Computed values

Within RPBE on rescaled r2SCAN geometries, Cl trapped at a vacancy in Au (Fm-3m) (vacancies in equilibrium, under 1 bar of Cl2, if no compound forms) (remark: not checked against measurements) is found to have a log10 of the solubility in Cl atoms per host atom (100 °C) of -21.9, a log10 of the solubility in Cl atoms per host atom (400 °C) of -13.8 and a log10 of the solubility in Cl atoms per host atom (800 °C) of -10.0.